Relaxed structures from a DFT study of Hf(OEt)4 adsorbed on hydroxylated anatase TiO2(001), with 4.7 terminal OH per nm²

They can include metastable forms and reference structures, such as a clean host or a free molecule. Learned potentials proposed many of the starting structures, and made any amorphous part.

A slab (C8H44HfO160Ti72), relaxed in r2SCAN+rVV10 with the first 126 atoms held:
285
Lattice="16.0162 0 0 0 16.0162 0 0 0 36" pbc="T T F"
H 9.958 5.551 5
H 1.95 13.559 5
H 14.754 0.463 5.51
H 6.746 8.471 5.51
H 10.25 1.409 5.616
H 2.242 9.417 5.616
O 10.219 4.954 5.709
H 6.497 6.484 5.725
O 2.211 12.962 5.709
H 14.505 14.492 5.725
H 12.298 1.502 5.768
O 13.131 2.053 5.821
H 9.249 3.735 5.76
O 5.84 5.739 5.788
O 7.384 7.803 5.818
H 4.29 9.51 5.768
O 5.123 10.061 5.821
H 1.241 11.743 5.76
O 13.848 13.747 5.788
O 15.392 15.811 5.818
O 10.915 0.749 5.883
O 8.667 2.93 5.881
O 2.907 8.757 5.883
O 0.658 10.938 5.881
O 6.492 1.167 6.598
O 1.571 1.506 6.622
O 3.839 3.863 6.621
O 14.852 4.218 6.598
O 1.2 6.479 6.627
O 14.5 9.176 6.598
O 9.579 9.515 6.622
O 11.848 11.871 6.621
O 6.844 12.226 6.598
O 9.208 14.487 6.627
O 12.167 6.858 6.658
O 4.159 14.866 6.658
Ti 13.693 2.987 7.22
Ti 5.073 5.052 7.205
Ti 11.011 5.653 7.233
Ti 5.685 10.995 7.22
Ti 13.081 13.06 7.205
Ti 3.003 13.661 7.233
Ti 0.365 0.361 7.269
Ti 7.715 2.343 7.252
Ti 2.356 7.69 7.28
Ti 8.373 8.369 7.269
Ti 15.723 10.351 7.252
Ti 10.364 15.698 7.28
Ti 5.368 0.027 7.417
Ti 2.706 2.705 7.414
Ti 0.011 5.345 7.405
Ti 13.376 8.035 7.417
Ti 10.714 10.713 7.414
Ti 8.019 13.353 7.405
O 12.133 4.129 7.643
O 9.47 6.822 7.65
O 4.125 12.137 7.643
O 1.462 14.83 7.65
O 6.531 3.824 7.693
O 3.888 6.589 7.657
O 14.539 11.832 7.693
O 11.896 14.597 7.657
O 9.057 1.023 7.778
O 4.028 1.355 7.785
O 14.994 1.624 7.752
O 1.326 3.99 7.78
O 14.694 6.686 7.775
O 1.049 9.031 7.778
O 12.036 9.363 7.785
O 6.986 9.632 7.752
O 9.335 11.998 7.78
O 6.686 14.694 7.775
O 0.06 0.046 9.237
O 10.711 0.019 9.233
O 8.052 2.701 9.218
O 13.377 2.707 9.204
O 5.367 5.364 9.187
O 10.733 5.395 9.197
O 2.703 8.027 9.233
O 8.069 8.054 9.237
O 0.044 10.709 9.218
O 5.369 10.715 9.204
O 2.725 13.403 9.197
O 13.375 13.373 9.187
O 5.392 0.047 9.333
O 2.711 2.708 9.337
O 0.035 5.372 9.328
O 13.4 8.055 9.333
O 10.719 10.716 9.337
O 8.043 13.38 9.328
Ti 6.707 4.029 9.633
Ti 12.032 4.013 9.639
Ti 4.057 6.707 9.639
Ti 9.362 6.693 9.65
Ti 4.024 12.021 9.639
Ti 14.715 12.037 9.633
Ti 1.354 14.701 9.65
Ti 12.065 14.715 9.639
Ti 4.034 1.363 9.728
Ti 9.363 1.35 9.663
Ti 14.718 1.375 9.658
Ti 1.37 4.038 9.727
Ti 14.708 6.693 9.728
Ti 1.355 9.358 9.663
Ti 6.71 9.383 9.658
Ti 12.042 9.371 9.728
Ti 9.378 12.046 9.727
Ti 6.7 14.701 9.728
O 2.705 0.021 10.096
O 8.034 0.018 10.125
O 13.389 0.027 10.058
O 0.03 2.708 10.119
O 5.373 2.7 10.103
O 10.705 2.7 10.059
O 2.707 5.369 10.093
O 8.041 5.367 10.06
O 13.372 5.361 10.093
O 0.026 8.026 10.125
O 5.381 8.035 10.058
O 10.713 8.029 10.096
O 2.697 10.708 10.059
O 8.038 10.716 10.119
O 13.381 10.708 10.103
O 0.033 13.375 10.06
O 5.364 13.369 10.093
O 10.715 13.377 10.093
O 14.699 1.357 11.649
O 12.035 4.035 11.608
O 4.036 6.688 11.62
O 9.352 6.705 11.63
O 4.039 12.033 11.6
O 1.383 14.678 11.637
O 4.048 1.339 11.688
O 9.347 1.421 11.682
O 1.359 4.04 11.698
O 6.722 4.031 11.687
O 14.708 6.685 11.697
O 1.349 9.392 11.69
O 6.69 9.365 11.671
O 12.044 9.365 11.701
O 14.749 12.032 11.668
O 9.366 12.053 11.686
O 6.719 14.673 11.716
O 12.079 14.713 11.659
Ti 0.026 2.682 12.031
Ti 13.356 5.373 12.028
Ti 5.339 8.021 12.046
Ti 10.652 8.061 12.036
Ti 2.692 10.741 12.048
Ti 2.736 15.991 12.03
Ti 13.368 0.026 12.103
Ti 8.037 0.091 12.107
Ti 5.348 2.735 12.131
Ti 10.719 2.714 12.084
Ti 2.745 5.352 12.113
Ti 8.029 5.36 12.093
Ti 0.062 8.042 12.123
Ti 8.03 10.696 12.077
Ti 13.423 10.706 12.112
Ti 5.427 13.291 12.05
Ti 0.013 13.375 12.093
Ti 10.733 13.383 12.079
O 1.375 1.33 12.382
O 14.674 4.001 12.415
O 12.015 6.702 12.438
O 3.998 9.368 12.427
O 12.036 1.359 12.532
O 4.026 4.029 12.49
O 9.399 4.093 12.519
O 6.715 6.727 12.497
O 9.377 9.383 12.459
O 6.693 11.986 12.492
O 1.383 12.08 12.515
O 12.089 12.059 12.475
O 4.076 14.656 12.452
O 14.754 14.743 12.547
O 9.403 14.77 12.471
O 6.665 1.335 12.559
O 1.353 6.68 12.552
O 14.71 9.323 12.558
O 16.006 2.635 13.968
O 10.974 2.992 13.979
O 13.352 5.343 13.988
O 5.084 7.825 13.969
O 10.591 7.947 14.022
O 2.966 10.969 13.973
O 10.582 13.26 13.983
O 2.718 16.007 13.974
O 8.073 0.064 14.11
O 13.482 0.138 14.09
O 5.227 2.581 14.091
O 2.638 5.294 14.095
O 8.118 5.454 14.129
O 15.975 7.919 14.134
O 8.091 10.745 14.06
O 13.361 10.675 14.059
O 5.26 13.164 14.064
O 0.134 13.461 14.101
Ti 1.411 1.365 14.27
Ti 14.687 3.987 14.316
Ti 12.038 6.688 14.336
Ti 4.057 14.658 14.344
Ti 6.649 6.794 14.45
Ti 9.402 9.334 14.449
Ti 4.131 9.508 14.392
Ti 9.155 14.529 14.401
Ti 6.407 1.088 14.546
Ti 12.324 1.682 14.512
Ti 9.69 4.372 14.48
Ti 1.044 6.383 14.511
Ti 11.834 11.823 14.451
Ti 6.726 12.024 14.53
Ti 1.671 12.363 14.476
Ti 15.02 15.037 14.525
Ti 14.423 9.092 14.556
Ti 3.822 3.874 14.666
O 7.791 8.241 14.72
H 6.258 4.442 14.806
O 5.596 5.149 14.808
O 7.864 13.398 14.804
O 2.554 2.579 14.889
O 10.69 10.552 14.877
O 15.899 5.152 15.043
O 5.631 10.315 14.986
O 0.22 0.156 15.079
O 13.552 2.842 15.148
O 13.166 7.902 15.075
O 2.809 13.565 15.144
O 5.273 15.793 15.074
O 10.861 5.542 15.153
O 3.209 9.014 15.845
O 11.371 1.13 15.905
O 9.151 3.313 15.894
O 1.134 11.301 15.882
H 10.845 0.278 16.01
O 7.031 1.842 16.02
H 2.665 8.194 16.05
O 12.329 12.639 15.973
O 10.1 14.936 15.965
H 7.821 2.443 16.07
H 9.826 2.649 16.128
O 1.805 6.922 16.127
O 15.056 9.776 16.052
H 15.779 10.452 16.099
H 1.771 10.588 16.079
H 13.1 13.247 16.107
O 14.32 14.308 16.078
H 10.794 14.284 16.166
O 6.2 7.463 16.355
Hf 6.971 9.427 16.381
O 3.834 4.127 16.482
O 9.018 9.408 16.485
O 6.98 11.605 16.46
H 2.234 6.194 16.599
H 4.445 6.468 16.69
H 4.638 4.513 16.84
H 11.668 8.961 16.84
H 14.891 14.239 16.85
H 6.549 14.266 16.87
H 8.536 12.785 17.138
H 10.207 10.932 17.22
C 5.249 6.925 17.27
C 9.873 9.937 17.519
C 7.55 12.448 17.468
H 6.4 5.124 17.615
C 11.049 9.016 17.735
C 6.647 13.628 17.75
H 4.809 7.745 17.843
H 10.712 8.011 17.997
H 5.653 13.29 18.048
C 5.928 5.929 18.186
O 6.604 9.452 18.252
H 9.267 10.023 18.425
H 7.676 11.834 18.366
H 11.672 9.397 18.547
H 7.065 14.233 18.557
H 6.716 6.421 18.759
H 5.212 5.491 18.886
H 4.098 9.955 19.023
H 5.109 11.35 19.417
C 6.122 9.454 19.57
C 4.883 10.319 19.689
H 5.901 8.424 19.876
H 6.914 9.824 20.232
H 4.502 10.305 20.712

A slab (C8H44HfO160Ti72), relaxed in r2SCAN+rVV10 with the first 126 atoms held:
285
Lattice="16.0162 0 0 0 16.0162 0 0 0 36" pbc="T T F"
H 9.958 5.551 5
H 1.95 13.559 5
H 14.754 0.463 5.51
H 6.746 8.471 5.51
H 10.25 1.409 5.616
H 2.242 9.417 5.616
O 10.219 4.954 5.709
H 6.497 6.484 5.725
O 2.211 12.962 5.709
H 14.505 14.492 5.725
H 12.298 1.502 5.768
O 13.131 2.053 5.821
H 9.249 3.735 5.76
O 5.84 5.739 5.788
O 7.384 7.803 5.818
H 4.29 9.51 5.768
O 5.123 10.061 5.821
H 1.241 11.743 5.76
O 13.848 13.747 5.788
O 15.392 15.811 5.818
O 10.915 0.749 5.883
O 8.667 2.93 5.881
O 2.907 8.757 5.883
O 0.658 10.938 5.881
O 6.492 1.167 6.598
O 1.571 1.506 6.622
O 3.839 3.863 6.621
O 14.852 4.218 6.598
O 1.2 6.479 6.627
O 14.5 9.176 6.598
O 9.579 9.515 6.622
O 11.848 11.871 6.621
O 6.844 12.226 6.598
O 9.208 14.487 6.627
O 12.167 6.858 6.658
O 4.159 14.866 6.658
Ti 13.693 2.987 7.22
Ti 5.073 5.052 7.205
Ti 11.011 5.653 7.233
Ti 5.685 10.995 7.22
Ti 13.081 13.06 7.205
Ti 3.003 13.661 7.233
Ti 0.365 0.361 7.269
Ti 7.715 2.343 7.252
Ti 2.356 7.69 7.28
Ti 8.373 8.369 7.269
Ti 15.723 10.351 7.252
Ti 10.364 15.698 7.28
Ti 5.368 0.027 7.417
Ti 2.706 2.705 7.414
Ti 0.011 5.345 7.405
Ti 13.376 8.035 7.417
Ti 10.714 10.713 7.414
Ti 8.019 13.353 7.405
O 12.133 4.129 7.643
O 9.47 6.822 7.65
O 4.125 12.137 7.643
O 1.462 14.83 7.65
O 6.531 3.824 7.693
O 3.888 6.589 7.657
O 14.539 11.832 7.693
O 11.896 14.597 7.657
O 9.057 1.023 7.778
O 4.028 1.355 7.785
O 14.994 1.624 7.752
O 1.326 3.99 7.78
O 14.694 6.686 7.775
O 1.049 9.031 7.778
O 12.036 9.363 7.785
O 6.986 9.632 7.752
O 9.335 11.998 7.78
O 6.686 14.694 7.775
O 0.06 0.046 9.237
O 10.711 0.019 9.233
O 8.052 2.701 9.218
O 13.377 2.707 9.204
O 5.367 5.364 9.187
O 10.733 5.395 9.197
O 2.703 8.027 9.233
O 8.069 8.054 9.237
O 0.044 10.709 9.218
O 5.369 10.715 9.204
O 2.725 13.403 9.197
O 13.375 13.373 9.187
O 5.392 0.047 9.333
O 2.711 2.708 9.337
O 0.035 5.372 9.328
O 13.4 8.055 9.333
O 10.719 10.716 9.337
O 8.043 13.38 9.328
Ti 6.707 4.029 9.633
Ti 12.032 4.013 9.639
Ti 4.057 6.707 9.639
Ti 9.362 6.693 9.65
Ti 4.024 12.021 9.639
Ti 14.715 12.037 9.633
Ti 1.354 14.701 9.65
Ti 12.065 14.715 9.639
Ti 4.034 1.363 9.728
Ti 9.363 1.35 9.663
Ti 14.718 1.375 9.658
Ti 1.37 4.038 9.727
Ti 14.708 6.693 9.728
Ti 1.355 9.358 9.663
Ti 6.71 9.383 9.658
Ti 12.042 9.371 9.728
Ti 9.378 12.046 9.727
Ti 6.7 14.701 9.728
O 2.705 0.021 10.096
O 8.034 0.018 10.125
O 13.389 0.027 10.058
O 0.03 2.708 10.119
O 5.373 2.7 10.103
O 10.705 2.7 10.059
O 2.707 5.369 10.093
O 8.041 5.367 10.06
O 13.372 5.361 10.093
O 0.026 8.026 10.125
O 5.381 8.035 10.058
O 10.713 8.029 10.096
O 2.697 10.708 10.059
O 8.038 10.716 10.119
O 13.381 10.708 10.103
O 0.033 13.375 10.06
O 5.364 13.369 10.093
O 10.715 13.377 10.093
O 12.024 4.034 11.625
O 9.39 6.673 11.632
O 4.048 12.026 11.605
O 1.356 14.712 11.633
O 14.722 1.345 11.654
O 4.045 1.36 11.688
O 9.382 1.365 11.689
O 1.356 4.034 11.662
O 6.717 4.027 11.697
O 4.046 6.699 11.671
O 14.711 6.688 11.696
O 1.353 9.395 11.694
O 6.683 9.383 11.655
O 12.035 9.377 11.69
O 9.38 12.03 11.669
O 14.729 12.034 11.682
O 6.702 14.705 11.7
O 12.058 14.708 11.672
Ti 2.685 0.023 12.023
Ti 0.017 2.687 12.036
Ti 13.363 5.352 12.03
Ti 10.697 8.017 12.03
Ti 8.029 10.687 12.037
Ti 5.368 13.36 12.025
Ti 13.364 0.023 12.093
Ti 8.067 0.06 12.116
Ti 5.39 2.716 12.123
Ti 10.685 2.739 12.127
Ti 8.074 5.339 12.133
Ti 2.701 5.374 12.088
Ti 5.364 8.017 12.096
Ti 0.041 8.064 12.124
Ti 2.72 10.707 12.079
Ti 13.393 10.716 12.128
Ti 0.027 13.357 12.087
Ti 10.722 13.37 12.091
O 1.379 1.377 12.427
O 14.702 4.017 12.431
O 12.047 6.702 12.423
O 9.36 9.355 12.427
O 6.691 12.024 12.431
O 4.016 14.688 12.408
O 12.091 1.37 12.526
O 4.042 4.035 12.54
O 1.372 6.718 12.528
O 6.727 6.745 12.504
O 4.024 9.369 12.535
O 1.399 12.077 12.507
O 12.062 12.058 12.547
O 9.362 14.701 12.527
O 14.755 14.72 12.534
O 6.705 1.346 12.584
O 9.37 4.017 12.602
O 14.697 9.352 12.579
O 2.716 0.043 13.971
O 0.029 2.688 13.995
O 10.899 2.85 14.029
O 2.351 5.041 13.966
O 13.313 5.298 13.977
O 8.173 5.539 14.037
O 10.66 7.983 13.98
O 8.06 10.728 13.991
O 3 11.025 13.981
O 10.411 13.09 13.993
O 5.358 13.368 13.979
O 13.504 0.099 14.08
O 5.238 2.599 14.116
O 15.924 7.877 14.109
O 5.47 8.153 14.079
O 13.19 10.542 14.076
O 0.193 13.496 14.083
O 8.046 16 14.134
Ti 1.375 1.371 14.346
Ti 14.688 4.01 14.35
Ti 11.985 6.639 14.336
Ti 9.37 9.361 14.349
Ti 6.7 12.031 14.345
Ti 4.089 14.766 14.304
Ti 12.362 1.645 14.493
Ti 3.681 3.723 14.501
Ti 1.02 6.355 14.475
Ti 7.005 7.034 14.471
Ti 4.335 9.7 14.506
Ti 11.703 11.711 14.519
Ti 1.747 12.409 14.459
Ti 9.068 14.381 14.481
Ti 15.028 15.009 14.489
Ti 6.566 1.193 14.576
H 7.012 3.695 14.621
Ti 14.364 9.033 14.555
Ti 9.567 4.169 14.751
O 7.652 3.043 14.941
O 5.308 15.978 14.951
O 0.208 0.158 15.094
O 13.558 2.82 15.14
O 15.815 5.204 15.13
O 10.794 5.44 15.055
O 13.159 7.798 15.11
O 8.185 8.217 15.133
O 5.572 10.861 15.144
O 7.825 13.261 15.115
O 2.898 13.623 15.112
O 2.53 2.485 15.173
O 10.537 10.484 15.158
O 4.232 4.734 15.848
O 11.539 0.962 15.933
H 5.066 5.298 15.945
O 6.314 6.16 15.919
O 2.112 6.893 15.858
O 3.382 9.131 15.892
O 1.124 11.404 15.878
O 12.26 12.655 15.919
O 10.11 14.868 15.938
H 10.971 0.134 15.973
H 2.85 8.286 15.95
O 15.063 9.79 15.984
H 15.786 10.466 16.005
H 13.061 13.25 15.987
O 14.325 14.174 15.993
H 2.8 6.233 16.072
H 10.461 2.204 16.197
H 1.777 10.748 16.179
H 10.751 14.172 16.176
O 9.843 2.967 16.283
H 7.092 5.658 16.319
O 7.159 1.14 16.471
O 8.506 4.939 16.58
H 14.953 13.759 16.595
H 6.898 15.121 16.669
H 9.464 6.72 16.927
Hf 7.901 2.98 17.206
C 7.014 15.991 17.318
C 9.273 5.783 17.458
H 4.917 0.295 17.667
H 10.237 5.301 17.65
O 6.267 3.669 17.931
H 7.946 15.879 17.877
C 5.83 0.135 18.241
H 4.287 3.845 18.365
H 5.223 5.331 18.499
H 10.251 0.904 18.632
H 11.297 3.155 18.583
H 7.557 6.498 18.562
C 5.248 4.252 18.698
O 8.741 2.293 18.793
C 8.532 6.044 18.752
H 5.711 15.249 18.845
H 5.975 0.983 18.911
C 9.902 1.688 19.318
H 8.384 5.122 19.319
H 9.113 6.729 19.371
C 11.002 2.708 19.534
H 11.88 2.235 19.977
H 10.66 3.499 20.204
C 5.456 3.992 20.177
H 9.639 1.204 20.265
H 5.466 2.92 20.382
H 6.405 4.411 20.516
H 4.651 4.446 20.758

The free adsorbate (C8H20HfO4), relaxed in r2SCAN+rVV10:
33
C8H20HfO4
Hf 0.394 0.095 -0.203
C -1.485 -3.235 -0.659
C -0.685 -2.573 -1.765
O -0.105 -1.377 -1.329
H -1.932 -4.167 -1.009
H -0.842 -3.458 0.195
H -2.285 -2.574 -0.32
H 0.108 -3.247 -2.112
H -1.332 -2.364 -2.626
C -2.204 1.052 2.643
C -1.182 -0.067 2.691
O -0.442 -0.132 1.507
H -2.9 0.896 1.817
H -1.709 2.013 2.496
H -2.774 1.094 3.573
H -1.684 -1.03 2.849
H -0.497 0.083 3.534
C 3.813 -1.623 -0.716
C 3.646 -0.287 -0.018
O 2.304 0.104 0.022
H 3.253 -2.4 -0.19
H 3.439 -1.568 -1.74
H 4.864 -1.916 -0.746
H 4.227 0.484 -0.538
H 4.032 -0.346 1.007
C -1.43 3.74 -0.56
C -0.597 2.955 -1.554
O -0.179 1.737 -1.011
H -2.314 3.169 -0.268
H -0.849 3.954 0.339
H -1.757 4.687 -0.995
H -1.18 2.761 -2.463
H 0.283 3.538 -1.85
